First-principles data

Formula & Symmetry & Case & Method & Remark & Result \\
\hline
interstitial Ag atom in normal-density a-SiO2 generated by bond switching & - & net charge 0, mean of the cells & DFT (r2SCAN) & the glass is a bond-switching model & q_Bader(Ag) at the starting point of migration 0.10 e; net magnetic moment (spin) before the hop 1 μB; nearest-neighbour distance of Ag in the initial state of migration 3.21 Å; glass strain energy at the initial minimum of the migration path 0.00 eV \\
rhodium silicide & Pnma & Ag_i migration, lattice parameters b < a < c & DFT (r2SCAN) & - & net atomic charge of Ag from Bader analysis, lowest-energy state -0.05 e; magnetic moment of Ag in the lowest-energy state 0 μB; relaxation volume in the lowest-energy state 24.2 Å^3; shortest Ag–Si interatomic distance in the most stable configuration 2.48 Å; shortest Ag–Rh interatomic distance in the most stable configuration 2.72 Å \\
interstitially incorporated Ag in amorphous InGaZnO4 & - & q = +1, ensemble mean over amorphous models, lowest-energy site in each & DFT (r2SCAN) & a learned potential made the glass & Bader partial charge of silver 0.60 e; total magnetic moment 0.0 μB \\
interstitially incorporated Ag in amorphous Zn2SiO4 & - & q = +2, ensemble mean over amorphous models, lowest-energy site in each & DFT (r2SCAN) & a learned potential made the glass & Bader partial charge of silver 1.00 e; total magnetic moment 1 μB \\
tantalum metal & P4_2/mnm & Ag_i migration & DFT (r2SCAN) & - & Bader atomic charge of silver in the transition-state configuration -1.21 e; local magnetic moment on Ag in the transition state 0 μB; relaxation volume at the saddle point 20.4 Å^3; d_min(Ag-Ta) at the TS 2.66 Å \\
bare Ag(111) & - & surface Ag atom (bonded to H and 9 Ag, and to N of the adsorbate; 0.1 Å above the adsorbate-free surface's top heavy atom) beside the adsorbed product of the step N2H4 → NHNH2* + H* (N2H4 dissociates at a bond to H), coverage 0.87 per nm² & r2SCAN on r2SCAN+rVV10 geometries & the product may have lower forms & ground-state Bader charge of Ag 0.20 e; Ag Bader charge (core-hole state, incl. hole charge) 0.65 e \\
dinickel silicide & Pnma & vacancy-mediated silver diffusion, substitutional on the Ni site, paired with a Ni vacancy, b < a < c setting & DFT (r2SCAN) & - & net atomic charge of Ag from Bader analysis, lowest-energy state -0.10 e; magnetic moment of Ag in the lowest-energy state 0 μB; relaxation volume in the lowest-energy state 2.8 Å^3; shortest Ag–Si interatomic distance in the most stable configuration 2.51 Å; shortest Ag–Ni interatomic distance in the most stable configuration 2.58 Å \\
4H-silicon carbide & P6_3mc & Ag_i center, 4H polytype, charge +1, atom: Ag with 6 C at 2.11 to 2.52 Å and 6 Si at 2.26 to 2.45 Å, part of the defect & DFT (r2SCAN) & - & ground-state Bader charge of Ag 0.07 e \\